| Formula | Symmetry | System | Theory | Result |
|---|---|---|---|---|
| cubic sodium thioarsenate (Na3AsS4) | I-43m, no. 217 | - | HSE06@PBE | calculated direct band gap 2.695 eV |
| Be5Pt | F-43m | - | BLYP | average volume per atom 9.1 Å³ per atom |
| monoclinic ordered Hf0.5Zr0.5O2 | Pc, no. 7 | -1.6% biaxial strain in the (001) plane | HSE06@PBE | calculated VBM–CBM gap 6.09 eV |
| tetragonal vanadium pentoxide (V2O5) | I4/mmm, no. 139 | at 5 GPa | PBE+U | density of states N(E) averaged over approximately E_F ± 0.2 eV 0.233 states/eV per atom |